According to HSE06 hybrid DFT, the (010) surface plane of orthorhombic RuSn4 (Ccce, orthorhombic) (11.8 Å slab) has a theoretical band gap of 0.00 eV.
According to optPBE-vdW, tetragonal AgCu5 (P4/mmm, tetragonal) has a theoretical band gap of 0.00 eV.
At the DFT (PBEsol) level, the (010) surface plane of monoclinic Ag2GaS3 (Cc, monoclinic) (12.0 Å slab) shows a theoretical band gap of 0.00 eV.
At the GAM level, monoclinic CdGa4P4S (Cm, monoclinic) shows a theoretical band gap of 1.91 eV.
At the r2SCAN meta-GGA level, the (100) surface plane of ε1-Cu3Ge (Pmmn, orthorhombic) (8.3 Å slab) shows a theoretical band gap of 0.00 eV.
At the HSE06 hybrid DFT level, orthorhombic InAg (Pmma, orthorhombic) shows a theoretical band gap of 0.00 eV.
At the HSE06 hybrid DFT level, a (100) film of HfAu4Ga (about 7 Å thick ({110} on the underlying tetragonal axes), with Pd for the outermost Au) shows a theoretical band gap of 0.00 eV.
According to PBEsol+DMFT, the (001) surface plane of tetragonal ScFe4P2 (P4_2/mnm, tetragonal) (3.5 Å slab) has a theoretical band gap of 0.00 eV.
According to HSEsol+SOC, the (110) surface plane of monoclinic V9Ir (C2/m, monoclinic) (7.9 Å slab) has a theoretical band gap of 0.00 eV.
At the HSE06 hybrid DFT level, CsRb2Ag3AsP (R3m) shows a theoretical band gap of 2.02 eV.
According to GAM, the (001) surface plane of monoclinic Ba2Sr8Mg (C2/m, monoclinic) (8.7 Å slab) has a theoretical band gap of 0.00 eV.
According to DFT (PBEsol), a (110) surface slab of MoRu2Al (~8 Å thick, outermost Ru replaced by Pt) has a theoretical band gap of 0.00 eV.